Fe$_2$CdSi [No. 123]
functional: r2SCAN-L
density of states within about 0.2 eV of the Fermi level: 0.879 states/eV per atom
mean Fermi velocity: 2.798 10⁵ m/s
spin polarisation near the Fermi level: -55.24 %
largest spin moment on one atom: 1.614 μB

Ti4CoAg [P4/mmm]
functional: DFT-PBEsol
density of states within about 0.2 eV of the Fermi level: 0.674 states/eV per atom
spin polarisation near the Fermi level: -1.34 %
largest spin moment on one atom: 0.430 μB
magnetocrystalline anisotropy (positive for an easy axis): -0.001 meV/atom
magnetocrystalline anisotropy per volume (positive for an easy axis): -0.008 MJ/m³
orbital moment of the most magnetic element: 0.015 μB

Fe$_2$CoAl$_2$Ga$_2$ [No. 69], (001)-plane biaxial strain: -3%
functional: DFT-PBEsol
density of states within about 0.2 eV of the Fermi level: 0.504 states/eV per atom
energy relative to the unstrained cell: 30.27 meV/atom
mean in-plane stress, positive in tension: -13.05 GPa

Ag$_4$Au$_5$Pd [No. 10]
functional: DFT-PBEsol
density of states within about 0.2 eV of the Fermi level: 0.305 states/eV per atom
shear modulus (Hill average): 36.77 GPa
Young's modulus (Hill average): 102.2 GPa
Poisson's ratio (Hill average): 0.390
longitudinal speed of sound in a polycrystal: 3.654 km/s
transverse speed of sound in a polycrystal: 1.550 km/s

La$_2$Rh$_4$FeAs$_3$ [No. 115]
functional: rMGGAC
density of states within about 0.2 eV of the Fermi level: 0.538 states/eV per atom
spin polarisation near the Fermi level: -38.27 %
largest spin moment on one atom: 3.139 μB

Zr$_4$PtCu [No. 97], (100)-plane biaxial strain: -2%
functional: DFT-r2SCAN
density of states within about 0.2 eV of the Fermi level: 1.002 states/eV per atom
energy relative to the unstrained cell: 7.206 meV/atom
mean in-plane stress, positive in tension: -2.903 GPa

Co2Pt7 [P-31m]
functional: rMS-RPBEl
density of states within about 0.2 eV of the Fermi level: 0.846 states/eV per atom
spin polarisation near the Fermi level: -9.96 %
largest spin moment on one atom: 2.165 μB

LaNb$_2$Al$_4$ [No. 139]
functional: PBEsol+SOC
density of states within about 0.2 eV of the Fermi level: 0.798 states/eV per atom

Au$_3$Ag [No. 25]
functional: DFT (LDA)
remark: doubtful
density of states within about 0.2 eV of the Fermi level: 0.323 states/eV per atom

Rh6PdPt [Cmmm]
functional: DFT-r2SCAN
density of states within about 0.2 eV of the Fermi level: 1.454 states/eV per atom

NbPdNO [P4/nmm]
functional: DFT (LDA)
density of states within about 0.2 eV of the Fermi level: 0.541 states/eV per atom

Ba$_2$Ag$_4$CuGe$_3$ [No. 115], (001)-plane biaxial strain: +1.5%
functional: optB86b-vdW
remark: doubtful
density of states within about 0.2 eV of the Fermi level: 0.429 states/eV per atom

CaRuFeP2 [I-4m2], on the lattice of SrRuFeP2
functional: DFT-PBEsol
density of states within about 0.2 eV of the Fermi level: 0.481 states/eV per atom

Ba$_3$SrAu$_2$O [No. 12], uniaxially strained by +1% along [010]
functional: DFT-r2SCAN
density of states within about 0.2 eV of the Fermi level: 0.744 states/eV per atom
energy relative to the unstrained cell: 0.185 meV/atom
uniaxial stress, positive in tension: 0.311 GPa

MnPd$_5$Si [No. 123], (001)-plane biaxial strain: +1.2%
functional: DFT-PBEsol
density of states within about 0.2 eV of the Fermi level: 0.344 states/eV per atom
spin polarisation near the Fermi level: 19.23 %
largest spin moment on one atom: 3.798 μB
magnetocrystalline anisotropy (positive for an easy axis): -0.034 meV/atom
magnetocrystalline anisotropy per volume (positive for an easy axis): -0.366 MJ/m³
orbital moment of the most magnetic element: 0.013 μB

antiperovskite FeCo$_3$N, uniaxially strained by +1.2% along [110]
functional: DFT-PBEsol
density of states within about 0.2 eV of the Fermi level: 0.807 states/eV per atom
spin polarisation near the Fermi level: -68.74 %
largest spin moment on one atom: 3.039 μB
magnetocrystalline anisotropy (positive for an easy axis): 0.005 meV/atom
magnetocrystalline anisotropy per volume (positive for an easy axis): 0.077 MJ/m³
orbital moment of the most magnetic element: 0.079 μB

MgTaCu$_4$ [No. 216]
functional: LAK
density of states within about 0.2 eV of the Fermi level: 0.572 states/eV per atom

YCoGa$_5$ [No. 123], (001)-plane biaxial strain: +2.25%
functional: DFT-r2SCAN
density of states within about 0.2 eV of the Fermi level: 0.266 states/eV per atom
energy relative to the unstrained cell: 9.242 meV/atom
mean in-plane stress, positive in tension: 3.988 GPa

NbTaV$_2$C$_4$ [No. 12]
functional: SCAN
density of states within about 0.2 eV of the Fermi level: 0.414 states/eV per atom

MnFe4Al3 [P4/mmm], -1% uniaxial strain along [001]
functional: HISS
remark: doubtful: it relaxed to a cell whose proportions differ from the given one's by over 8%
density of states within about 0.2 eV of the Fermi level: 0.204 states/eV per atom
spin polarisation near the Fermi level: -5.41 %
largest spin moment on one atom: 4.194 μB
energy relative to the unstrained cell: 9.491 meV/atom
uniaxial stress, positive in tension: 5.680 GPa

FeCo$_2$Pt$_5$Ni$_2$ [No. 10]
functional: DFT (LDA)
density of states within about 0.2 eV of the Fermi level: 1.143 states/eV per atom
spin polarisation near the Fermi level: -52.33 %
largest spin moment on one atom: 2.871 μB

HfFeBC [P4/nmm], +1.5% biaxial strain in the (001) plane
functional: DFT-PBEsol
remark: not the ground state
density of states within about 0.2 eV of the Fermi level: 0.357 states/eV per atom
spin polarisation near the Fermi level: -49.38 %
largest spin moment on one atom: 1.366 μB
magnetocrystalline anisotropy (positive for an easy axis): 0.054 meV/atom
magnetocrystalline anisotropy per volume (positive for an easy axis): 0.822 MJ/m³
orbital moment of the most magnetic element: 0.047 μB

Ca$_2$Hg$_3$Cu$_2$ [No. 12]
functional: DFT-r2SCAN
density of states within about 0.2 eV of the Fermi level: 0.433 states/eV per atom

Pt2CuZn [I4/mmm]
functional: TM
density of states within about 0.2 eV of the Fermi level: 0.352 states/eV per atom
mean Fermi velocity: 7.995 10⁵ m/s